Simulation summary

We ran TASK on tetragonal IrCu (1 0 1) (space group P4/nmm, No. 129) (10.1 Å film) and found that its work function is 4.59 eV.

We ran HSE06 on rhombohedral Au2SnSb (11-20) (space group R-3m, No. 166) (6.1 Å film) and found that its computed band gap is 0.00 eV.

When neutral Al_Ge (site 1 of 2) in monoclinic Al2Ge2O7 (space group P21/m, No. 11) (44-atom cell) is calculated with PBEsol, the net spin moment of the cell is 1 μB and the largest spin moment on one atom is 0.383 μB.

When a nanosheet of triclinic H3CdSI3 (space group P1, No. 1) (2 layers) is calculated with r²SCAN+D3(BJ), the hole mass (harmonic mean over directions) is 1.359 m_e.

When orthorhombic MnFe2Ga3 (space group Cmmm, No. 65) is calculated with r2SCAN, the lattice constant a is 3.740 Å and the lattice constant c is 3.745 Å.

We ran HSE06 on triclinic Ge8S3SeTe4 (space group P1, No. 1) and found that its computed widest gap near the Fermi level is 0.691 eV and its computed gap between filled and empty levels is 0.691 eV.

We ran MACE-MPA-0 (machine-learned potential) on neutral V_Fe (next to 9 Fe, 1 Mn and 2 Ni) in triclinic MnFe4Ni (space group P-1, No. 2) (36-atom cell, from the pure elements) and found that its formation energy is 1.71 eV.

We ran r2SCAN on HfZr7C4N (space group R3m) (remark: doubtful: the average over energy may be far from the value at the Fermi level itself, and can even change the other way) and found that its density of states within about 0.4 eV of the Fermi level is 0.354 states/eV per atom.

When As_P (6-fold site) in hexagonal HfCr6P4 (space group P-6m2, No. 187) (1 in 12) is calculated with PET-OMat-S (machine-learned potential) (remark: doubtful: it relaxed to a cell whose proportions differ from the given one's by over 8%), the substitution energy is 1.07 eV.

When trigonal YPd2ZnGa2 (11-20) (space group P-3m1, No. 164) (8.5 Å film) is calculated with PBEsol, the work function is 4.31 eV.

When Mo_Sb (site 4 of 4) in monoclinic Sb4Te3 (space group C2/m, No. 12) (1 in 24) is calculated with MS-B86bl, the net spin moment of the cell is 2.99 μB and the largest spin moment on one atom is 2.246 μB.

When neutral V_Ba (12-fold site) in rhombohedral Ba2CaAu (space group R3m, No. 160) (28-atom cell) is calculated with r2SCAN, the density of states within about 0.4 eV of the Fermi level is 1.059 states/eV per atom.

We ran r2SCAN on a neutral Ni-on-Pt antisite (site 2 of 4) in TiPt4Ni3Si8 (space group Pm) (32-atom cell) and found that its density of states within about 0.4 eV of the Fermi level is 0.390 states/eV per atom.

When D022 VAl3 (space group I4/mmm, No. 139) is calculated with MACE-MPA-0 (machine-learned potential), the volume is 14.2 Å³/atom.

We ran HSE06 on tetragonal Pd7InSb2 (1 0 0) (space group I4/mmm, No. 139) (4.0 Å film) (remark: doubtful: it includes the strain energy of another functional's geometry) and found that its surface energy is 1.08 J/m2.

When orthorhombic CaPtAl4 (1 1 0) (space group Cmcm, No. 63) (8.1 Å film) is calculated with HISS, the computed band gap is 0.00 eV.

When tetragonal Ba2AuIn4Ge3 (space group P-4m2, No. 115) is calculated with r²SCAN+SOC, the density of states within about 0.4 eV of the Fermi level is 0.356 states/eV per atom.

When rhombohedral BaOsF6 (11-20) (space group R-3, No. 148) (3.7 Å film) is calculated with HSE06 (remark: doubtful: it includes the strain energy of another functional's geometry), the surface energy is 0.18 J/m2.

When Ir substituting for Pb in tetragonal PbTiO3 (space group P4mm) (1 in 8) is calculated with r²SCAN+rVV10, the net spin moment of the cell is 1 μB.

When rhombohedral Bi6TeO12 (space group R-3, No. 148) is calculated with PBEsol, the computed widest gap near the Fermi level is 2.117 eV and the computed gap between filled and empty levels is 2.117 eV.

We ran HSE06 on tetragonal Y4InSe3 (1 0 0) (space group I4/mmm, No. 139) (5.8 Å film) (remark: doubtful) and found that its density of states within about 0.2 eV of the Fermi level is 0.407 states/eV per atom.

We ran HSE06 on neutral V_In in monoclinic Ta2NbIn2S6 (space group C2, No. 5) (33-atom cell, from the pure elements) (remark: doubtful: it includes the strain energy of another functional's geometry) and found that its formation energy is -0.04 eV.

When neutral H_i in tetragonal SrCaCu2F8 (space group I-4, No. 82) (24-atom cell) is calculated with r2SCAN, the net spin moment of the cell is 3 μB and the largest spin moment on one atom is 0.758 μB.

We ran MACE-MPA-0 (machine-learned potential) on monoclinic CaMgHg2Zn3S7 (space group Cm, No. 8) and found that its formation energy is -0.83 eV/atom.